formula  functional  remark  segregation energy from its most stable site in bulk Ru (negative if bound) [eV]
N diffusion along the (20-21)[1-210] symmetric tilt grain boundary in hcp Ru  RPBE  the same calculation in r2SCAN missed its lab check  -1.16